## strained Si(001)-2x1:H (−1.5% in-plane, negative for compression), neutral Pb atom on Si's site, 2.29 nm² cell
r2SCAN+rVV10 results
remark: this method missed its lab check
E$_{seg}$, 9th → 1st (outermost) layer (negative if favorable): -0.19 eV
E(layer 2) − E(layer 9): -0.26 eV
E$_{seg}$(9→3), inter-row site, negative = favourable: -0.30 eV
segregation energy from the ninth to the third atomic layer (under a dimer row), negative if favourable: 0.03 eV
E$_{seg}$, 9th → 4th layer, between dimer rows (negative if favorable): -0.26 eV
segregation energy from the ninth to the fourth atomic layer (under a dimer row), negative if favourable: 0.19 eV

## hydroxylated monoclinic ZrO2(001), with 7.5 bridging OH per nm², reaction O-Hf(C5H5)(NMe2)2* + H2O → O-Hf(C5H5)(NMe2)(OH)* + HNMe2 (co-reactant's ligand exchange; following O-H* + HfCp(NMe2)3 → O-Hf(C5H5)(NMe2)2* + HNMe2; the grafted Hf is bonded to two O and one OH of the surface), 1.07 nm² cell
r2SCAN+rVV10 results
remark: this method missed its lab check on barriers; a higher saddle may lie on the way; the barrier may be largely the molecule's release from another site; the saddle may be that of another motion
activation energy from the adsorbed state: 1.06 eV
apparent barrier referenced to separated reactants: 0.10 eV
barrier for the back reaction of the adsorbed products: 0.80 eV

## zinc blende GaP, oxygen at the phosphorus position, charge 0, C3v symmetry, atom: the defect's O, with 3 Ga as neighbours
r2SCAN meta-GGA results
highest single-atom vibrational wavenumber with all other atoms frozen: 387 cm⁻¹
middle principal Einstein frequency of the atom with the rest of the lattice held fixed: 386 cm⁻¹
lowest principal Einstein frequency of the atom with the rest of the lattice held fixed: 197 cm⁻¹

## F/Si(111), coverage 2.6 F nm⁻², adsorbed on the clean 2×2 adatom/rest-atom reconstruction, reaction F(g) → F(surface), 1.53 nm² cell
RPBE//r2SCAN+rVV10 results
remark: r2SCAN+rVV10 missed its lab check on metals; a rebuilt layer, which a real surface needn't reach
cumulative average reaction energy up to this coverage, starting from zero: -5.44 eV